When orthorhombic LaFeIrAsP (C222, orthorhombic) is calculated with r2SCAN meta-GGA, the ρ is 9.162 g/cm³, the ⟨dNN⟩ is 2.482 angstrom, the lattice parameter a is 5.563 angstrom, the b-axis lattice constant is 11.51 angstrom, the c lattice constant is 5.579 angstrom and the mean distance d_avg of the 4 nearest atoms from the Fe site is 2.332 angstrom.
When tetragonal Nb5Pt3 (P-4m2, tetragonal) is calculated with r2SCAN meta-GGA, the ρ is 12.93 g/cm³, the ⟨dNN⟩ is 2.624 angstrom, the lattice parameter a is 5.083 angstrom, the c lattice constant is 5.219 angstrom and the average first-shell bond length around the Nb site is 2.631 angstrom.
When trigonal Zr2Sn3S4Se6 (P3m1, trigonal) is calculated with r2SCAN+D3(BJ), the ρ is 5.106 g/cm³, the ⟨dNN⟩ is 2.643 angstrom, the lattice parameter a is 3.754 angstrom and the mean distance d_avg of the 6 nearest atoms from the Zr site is 2.632 angstrom.
When Li2Bi2O2SSe (P4mm) is calculated with HSE06+D3, the ρ is 7.194 g/cm³, the ⟨dNN⟩ is 2.365 angstrom, the lattice parameter a is 3.899 angstrom, the c lattice constant is 8.729 angstrom and the mean distance d_avg of the 8 nearest atoms from the Li site is 2.606 angstrom.